Simulation summary

Within r2SCAN, TaNb5InSb in P4mm is found to have a ΔE_f of -0.11 eV per atom.

GdMnNiCu3 in Amm2 was studied in r2SCAN, where its ΔE_f equals -0.21 eV per atom.